Computed values

Q: What does LDA (VWN) give for L10 VRh?
A: The density of states within about 0.4 eV of the Fermi energy is 1.118 states/eV per atom.

Q: What does DFT (LDA) give for the neutral point defect Y_i in rhombohedral Y8CSe3S4 in R-3m (32-atom simulation cell)?
A: The density of states within about 0.4 eV of the Fermi energy is 0.420 states/eV per atom.

Q: What does DFT-r2SCAN give for Ta3Mo in P-1?
A: The density of states within about 0.4 eV of the Fermi energy is 0.993 states/eV per atom.

Task: estimate the DFT-r2SCAN result for the neutral point defect Li_i in monoclinic Sr2InTaO6 in C2/m (30-atom supercell, elemental reference states).
Answer: formation enthalpy 2.52 eV

Q: What does HISS give for the (11-20) surface of Cu2Al3 in P-3m1 (4.1 Å film)?
A: The calculated band gap is 0.00 eV.

Q: What does MACE-MPA-0 (machine-learned potential) give for rhombohedral Sr4Pb4S4TeSe3 in R3m?
A: The bulk modulus is 41 GPa.

Task: estimate the DFT-HSE06 result for orthorhombic InGa4As4Sb in Imm2.
Answer: calculated widest DOS gap near the Fermi level E_F 0.605 eV and calculated HOMO-LUMO energy gap ΔE_HL 0.605 eV

Task: estimate the DFT-PBEsol result for the (100) surface of EuFeO3 in Pnma (8.0 Å film) (remark: not the ground state).
Answer: E_vac − E_F 4.81 eV